## FrK$_{2}$Ag$_{3}$Sb$_{2}$ [R$\bar{3}$m], on the lattice of FrRb2Ag3Sb2
DFT (PBEsol) results
K$_{0}$: 16 GPa

## Rb$_{3}$NbO$_{4}$ [I$\bar{4}$2m]
BEEF-vdW results
K$_{0}$: 27 GPa